Simulation summary

## cubic Cu₃Ga [#225]
PBEsol+SOC results
density of states within about 0.2 eV of the Fermi level: 0.268 states/eV per atom
mean Fermi velocity: 11.68 10⁵ m/s

## trigonal HfMoS₆Sn [#156], under 6 GPa
OFR2 results
density of states within about 0.2 eV of the Fermi level: 0.198 states/eV per atom

## YZnSn2 [P4/nmm], +3.6% uniaxial strain along [100], other dimensions held
vdW-DF2 results
density of states within about 0.2 eV of the Fermi level: 0.432 states/eV per atom

## cubic Ir₅Ti [#216]
r²SCAN results
density of states within about 0.2 eV of the Fermi level: 1.344 states/eV per atom

## monoclinic AuSr₂Zn [#11], +0.75% (001) biaxial strain
BEEF-vdW results
density of states within about 0.2 eV of the Fermi level: 0.681 states/eV per atom

## trigonal PdSeSnTe₃ [#156]
AM05 results
density of states within about 0.2 eV of the Fermi level: 0.453 states/eV per atom

## rhombohedral BaCu₂Ni [#160], biaxially strained by +2% in the (0001) plane, cell otherwise fixed
r²SCAN results
density of states within about 0.2 eV of the Fermi level: 0.549 states/eV per atom
mean Fermi velocity: 5.130 10⁵ m/s
energy relative to the unstrained cell: 8.867 meV/atom
mean in-plane stress, positive in tension: 3.543 GPa

## tetragonal Al₂IrMn₂PtRu₂ [#115]
DFT-LDA results
density of states within about 0.2 eV of the Fermi level: 0.674 states/eV per atom
spin polarisation near the Fermi level: 93.90 %
largest spin moment on one atom: 3.196 μB

## rhombohedral CuIrMg₂O₆ [#146]
SCAN results
density of states within about 0.2 eV of the Fermi level: 0.638 states/eV per atom

## monoclinic FeMnSi₂ [#4]
OFR2 results
density of states within about 0.2 eV of the Fermi level: 0.810 states/eV per atom
spin polarisation near the Fermi level: -21.12 %
largest spin moment on one atom: 1.771 μB

## orthorhombic niobium trialuminide (NbAl₃) [#25]
HSE results
density of states within about 0.2 eV of the Fermi level: 0.232 states/eV per atom
mean Fermi velocity: 5.245 10⁵ m/s

## hexagonal C₂CdGaZr₄ [#187]
HSE results
density of states within about 0.2 eV of the Fermi level: 0.313 states/eV per atom

## rhombohedral FeRh₄ [#166]
r²SCAN results
density of states within about 0.2 eV of the Fermi level: 1.227 states/eV per atom
spin polarisation near the Fermi level: -12.46 %
largest spin moment on one atom: 3.121 μB

## hexagonal Au₃InSn₂ [#191]
DFT-LDA results
density of states within about 0.2 eV of the Fermi level: 0.452 states/eV per atom

## cubic FeMnNbZr [#216]
DFT-LDA results
density of states within about 0.2 eV of the Fermi level: 0.542 states/eV per atom
mean Fermi velocity: 2.481 10⁵ m/s

## CoPtSi2 [Pmc21]
HISS results
density of states within about 0.2 eV of the Fermi level: 0.098 states/eV per atom
shear modulus (Hill average): 134.4 GPa
Young's modulus (Hill average): 336.2 GPa
Poisson's ratio (Hill average): 0.251
longitudinal speed of sound in a polycrystal: 6.337 km/s
transverse speed of sound in a polycrystal: 3.655 km/s

## LaCr2Si2 [I4/mmm], +0.8% uniaxial strain along [110]
BEEF-vdW results
density of states within about 0.2 eV of the Fermi level: 0.549 states/eV per atom
largest spin moment on one atom: 2.336 μB

## tetragonal PSbSe [#129]
HSE12 results
remark: doubtful
density of states within about 0.2 eV of the Fermi level: 0.315 states/eV per atom

## tetragonal HfMnSb [#129]
DFT-LDA results
density of states within about 0.2 eV of the Fermi level: 0.565 states/eV per atom

## FeCoIn [I4mm]
HISS results
density of states within about 0.2 eV of the Fermi level: 0.344 states/eV per atom
spin polarisation near the Fermi level: -48.20 %
largest spin moment on one atom: 3.167 μB

## monoclinic S₄SeY₄ [#12], keeping the Sc₄SeS₄ lattice
GGA-PBEsol results
density of states within about 0.2 eV of the Fermi level: 0.284 states/eV per atom

## Ti5Rh4Al [P4/mmm], on the lattice of Ti5Mo4Al
DFT-LDA results
density of states within about 0.2 eV of the Fermi level: 1.320 states/eV per atom

## orthorhombic AgCu [#51]
DFT-LDA results
density of states within about 0.2 eV of the Fermi level: 0.328 states/eV per atom

## ZrNb2WC4 [R3m]
OFR2 results
density of states within about 0.2 eV of the Fermi level: 0.326 states/eV per atom

## LuAuP2 [P4/nmm]
optB86b-vdW results
density of states within about 0.2 eV of the Fermi level: 0.339 states/eV per atom

## YRh2InGe [P4/nmm]
LDA (VWN) results
density of states within about 0.2 eV of the Fermi level: 0.571 states/eV per atom

## trigonal CuNiRh₄ [#156]
DFT-LDA results
density of states within about 0.2 eV of the Fermi level: 1.569 states/eV per atom
spin polarisation near the Fermi level: -6.59 %
largest spin moment on one atom: 0.655 μB

## tetragonal Al₄Ni₅W [#123]
GGA-PBEsol results
density of states within about 0.2 eV of the Fermi level: 0.590 states/eV per atom
shear modulus (Hill average): 88.29 GPa
Young's modulus (Hill average): 229.9 GPa
elastic constant C11: 274.2 GPa
elastic constant C12: 145.7 GPa
elastic constant C13: 168.2 GPa

## Nb2MoNi [Fm-3m]
GGA-PBEsol results
density of states within about 0.2 eV of the Fermi level: 1.169 states/eV per atom
mean Fermi velocity: 3.322 10⁵ m/s
shear modulus (Hill average): 61.30 GPa
Young's modulus (Hill average): 168.0 GPa
elastic constant C11: 269.9 GPa
elastic constant C12: 189.0 GPa

## trigonal Ga₂NiRu₃ [#164]
BEEF-vdW results
density of states within about 0.2 eV of the Fermi level: 1.003 states/eV per atom

## tetragonal CoFePd₆ [#123]
r²SCAN results
density of states within about 0.2 eV of the Fermi level: 0.695 states/eV per atom
spin polarisation near the Fermi level: -50.99 %
shear modulus (Hill average): 65.10 GPa
Young's modulus (Hill average): 174.5 GPa
elastic constant C11: 231.5 GPa
elastic constant C12: 163.2 GPa

## tetragonal Al₃Ni₂ [#139], uniaxial strain ε = -1.2% along [100]
AM05 results
density of states within about 0.2 eV of the Fermi level: 0.266 states/eV per atom